| Formula | Space group | Case | Method | Remark | Result |
|---|---|---|---|---|---|
| ordered Zr0.5Ti1.5InN(10-10) surface | P3m1, No. 156 | - | DFT (r2SCAN) | - | specific surface energy 1.51 J/m² |
| CuBaAs2O7 | P21/c, No. 14 | - | DFT (r2SCAN) | - | magnetization M 0.00 μ_B/atom |
| pyrite-type magnesium ditelluride | Pa-3, No. 205 | - | DFT (r2SCAN) | - | theoretical density 5.22 g/cm3; E_compound − E_competing phases -6 meV per atom; cohesion energy 2.80 eV/atom |
| ordered Hg0.5Cd0.5Te | I-42d, No. 122 | - | G0W0 with spin-orbit coupling | - | calculated band gap 0.48 eV |
| AlCuOSe | P4/nmm, No. 129 | - | DFT (r2SCAN) | - | formation enthalpy -1.43 eV/atom |
| Hf-Zn-Al compound HfZnAl | Imma, No. 74 | (112) surface plane | DFT (PBEsol) | - | work function φ 4.28 eV |
| Nd-Ni-Ru compound NdNiRu | Imma, No. 74 | (013) surface plane | DFT (r2SCAN) | - | work function φ 3.44 eV |
| Ta-W compound Ta6W | R-3, No. 148 | (10-10) surface plane | r²SCAN+rVV10 | - | work function φ 4.63 eV |
| hexagonal dysprosium oxide | - | N_i | the study of a defect (r²SCAN, against HSE06's band edges) | - | mid-gap defect formation energy in the most favourable chemical-potential limit 4.56 eV; midgap interstitial formation energy E_form relative to the elemental phase 3.53 eV |
| TlBaVO4 | Pnma | - | r²SCAN+rVV10 | - | magnetization M 0.00 μ_B/atom |
| Sc10C3Bi4 | I4/mmm, No. 139 | - | DFT (r2SCAN) | - | rigidity modulus 53 GPa; Young's modulus 132 GPa |
| ordered Bi2Se1.5S1.5 | Pmc21, No. 26 | - | r²SCAN+rVV10 | - | theoretical density 7.29 g/cm3; E_compound − E_competing phases 11 meV per atom; cohesion energy 3.17 eV/atom |
| NiS2O6F2 | P-3, No. 147 | - | r²SCAN+U+rVV10 | - | formation enthalpy -1.63 eV/atom |
| LiPr2Ir2 | Immm | neutral Pr vacancy | DFT (PBEsol) | 4f moments left out | change in net magnetic moment per vacancy 0.00 μ_B |
| calcium tin bromide CaSnBr4 | C2/m, No. 12 | - | G₀W₀@r²SCAN (with r²SCAN's spin-orbit coupling added) | - | calculated minimum direct band gap (G0W0+SOC) 4.28 eV; calculated Eg,dir − Eg (G0W0+SOC) 0.11 eV |
| Ga7AlP8 | F-43m | - | hybrid DFT (HSE06) | - | calculated band gap in the presence of spin-orbit coupling 2.22 eV |